{"compound": "orthorhombic TaWMo(010) surface", "space_group": "Fmm2", "system": "9.2 Å thin film", "method": "PBE", "density of states within about 0.2 eV of the Fermi level [states/eV per atom]": 0.734}